formula, space group, case, method, remark, result
Zr2V2CuAg3Ga8, Fmm2, -, DFT-PBEsol, -, mean atomic volume 16 Å³/atom
NbIr3, Pm-3m, "Fe substituting for Nb, 1 in 8", r²SCAN+rVV10, -, density of states within about 0.4 eV of the Fermi energy 0.455 states/eV per atom; degree of spin polarisation around EF 5.84 %; net spin magnetic moment per cell 4.477 μB; highest spin magnetic moment among all atomic sites 3.528 μB
ordered BiSbS0.5Te2.5, Cm, "neutral Sb on the Te site (site 5 of 5), 30-atom cell, μi = μi(pure element)", r²SCAN+D3(BJ), -, defect formation energy 0.7 eV
Sr4Ca6PdIr3, P1, -, DFT-r2SCAN, -, density 5.008 g/cm³; ⟨dNN⟩ 2.957 Å; lattice constant a 6.507 Å; length of lattice vector b 8.519 Å; c-axis length 8.767 Å; mean nearest-neighbour (NN) distance of iridium for a coordination number of 9 3.180 Å
rhombohedral chromium trichloride, -, "2D sheet, 1 layer thick", r²SCAN+rVV10, -, highest spin magnetic moment among all atomic sites 2.956 μB
Ru6Ge2Si, P-62m, -, optPBE-vdW, -, density of states within about 0.4 eV of the Fermi energy 1.261 states/eV per atom
U4Sb4BiAs3, I-42m, -, DFT-PBEsol, -, E_f -0.2 eV atom⁻¹
Ta2NbWC2, P3m1, -, PET-OMat-S (machine-learned potential), -, softest optical mode frequency at q = 0 (negative if unstable) 55.67 cm^-1
LaCoGeN(100), P4/nmm, thickness t = 9.6 Å, DFT-r2SCAN, -, surface energy per unit area 1.6 J m-2
Mn3Sb, -, "(111) film, about 9 Å thick", DFT-r2SCAN, -, density of states within about 0.2 eV of the Fermi energy 0.773 states/eV per atom; degree of spin polarisation around EF -22.17 %; highest spin magnetic moment among all atomic sites 3.403 μB
PtAl, -, "slab model of the (110) surface, roughly 9 angstroms thick", DFT-PBEsol, -, workfunction 4.8 eV
ordered Al0.25Ga0.75Te0.25S0.5Se0.25, Cm, -, PET-OMAD-S+D3(BJ) (machine-learned potential), -, bulk modulus 34 GPa
ordered Zr0.875Ti0.125N, P4/mmm, "neutral Zr vacancy (site 2 of 3), 32-atom cell, μi = μi(pure element)", DFT-r2SCAN, doubtful, defect formation energy 3.1 eV
CsRu2AsP, Cmcm, -, DFT-r2SCAN, -, transverse sound velocity vt of the polycrystalline aggregate 2.174 km/s; elastic Debye temperature θD 249.9 K
Hf6SnC(11-20), R-3, thickness t = 8.5 Å, PET-OMAD-S (machine-learned potential), -, surface energy per unit area 1.8 J m-2
MgYCuP2(11-20), P3m1, thickness t = 12.0 Å, PET-OMat-S (machine-learned potential), -, surface energy per unit area 1.0 J m-2
Bi2Ge3O9, P63/m, "substitutional Re on the Bi site, 1 out of 4", DFT-HSE06, doubtful: two programs disagree under PBEsol, highest spin magnetic moment among all atomic sites 1.178 μB
Au2SnBi, Pmmn, "(001) surface, 7.8 Å film", r²SCAN+SOC, -, density of states within about 0.2 eV of the Fermi energy 0.530 states/eV per atom
HfGe2BiO8, I-4m2, "(100) surface, 3.4 Å film", mBEEF, doubtful: it includes the strain energy of another functional's geometry, surface energy per unit area 0.7 J m-2
Zr3FeCu(100), C2/m, thickness t = 3.9 Å, DFT-HSE06, -, density of states within about 0.2 eV of the Fermi energy 0.739 states/eV per atom
Sn4As3S, Cmmm, -, DFT-HSE06, doubtful: the cell's symmetry or starting geometry may have kept it from a lower structure, density of states within about 0.4 eV of the Fermi energy 0.364 states/eV per atom
LaScNiS3(010), P21/m, thickness t = 9.3 Å, r²SCAN+rVV10, -, surface energy per unit area 1.2 J m-2
Cu3Al, P3m1, -, DFT-PBEsol, -, density of states within about 0.4 eV of the Fermi energy 0.308 states/eV per atom
Ni5InP, P4/mmm, "neutral Ni vacancy (12-fold site), 28-atom cell, μi = μi(pure element)", r²SCAN+rVV10, -, defect formation energy 0.6 eV